{"formula": "orthorhombic Sc₃Au₂Zn₂", "sg": "#65", "xc": "r²SCAN", "(ρλ)_max (worst transport axis) [×10⁻¹⁶ Ω m²]": 18.5}
{"formula": "rhombohedral Au₇Bi₂", "sg": "#166", "xc": "r²SCAN", "(ρλ)_max (worst transport axis) [×10⁻¹⁶ Ω m²]": 46.5}